formula & space group & functional & computed E_onset − E_g [eV] & direct absorption onset at α = 10 μm⁻¹ [eV] & direct optical absorption coefficient α at λ = 589 nm [per μm] & η_max of an ideal 0.5 μm thick solar cell (direct transitions only) [%] \\
\hline
RbGeI2Br & No. 8 & r2SCAN+rVV10 shifted to the HSE06 gap & 0.09 & 1.88 & 17 & 28.7 \\